compound  system  method  remark  result
amorphous SiO2 with 4.1 OH per nm²  O atom (in CO2; bonded to C, and to Si of the surface; accepting an H bond from O) of reacted CO2 (inserted into a surface Si-O bond), coverage 0.69 per nm²  r2SCAN+rVV10  one small patch, and a learned potential made the glass; the surface is metastable, as it has a lower form; other products may be lower  O-C bond distance 1.35 Å; O(adsorbate)-Si(surface) bond distance 1.68 Å; acceptor···H separation in the H bond accepted from O–H 1.98 Å; vertical offset Δz from the highest non-H atom of the pre-adsorption surface -1.0 Å
adsorbate-free Ru(0001)  O atom (in C5O5W; bonded to C; one of 3 alike) of reacted W(CO)6 (split into C5O5W (on Ru) and CO (on Ru)), coverage 0.99 per nm²  r2SCAN+rVV10  other products may be lower  O-C bond distance 1.15 Å; vertical offset Δz from the highest non-H atom of the pre-adsorption surface 3.7 Å
Si(100)-(2×1), with one H on each dimer atom  O atom (in C11H21O2; bonded to C, and to Si of the surface; accepting an H bond from O) of reacted 2,2,6,6-tetramethyl-3,5-heptanedione (enol) (turned into C11H21O2 (with H from the slab, on Si)), coverage 0.42 per nm²  r2SCAN+rVV10  other products may be lower  O-C bond distance 1.45 Å; O(adsorbate)-Si(surface) bond distance 1.66 Å; acceptor···H separation in the H bond accepted from O–H 1.82 Å; vertical offset Δz from the highest non-H atom of the pre-adsorption surface 1.5 Å
hydroxyl-covered monoclinic HfO$_2$(001) with a bridging OH density of 7.6 × 10¹⁴ cm⁻²  O atom (in C5H7O2; bonded to C, and to Hf of the surface) of reacted acetylacetone (enol) (split into C5H7O2 (on Hf) and H (on O)), coverage 0.95 per nm²  r2SCAN+rVV10  other products may be lower  O-C bond distance 1.28 Å; O(adsorbate)-Hf(surface) bond distance 2.11 Å; vertical offset Δz from the highest non-H atom of the pre-adsorption surface 0.9 Å